First-principles data

Calculations on amorphous Sb56Se44 with r²SCAN+rVV10 (remark: a learned potential made the glass; this method failed its lab check; its conductivities tend to be low) yield an Allen–Feldman (AF) thermal conductivity at T = 300 K of 0.170 W/mK and an α(300 K) of 0.130 mm²/s.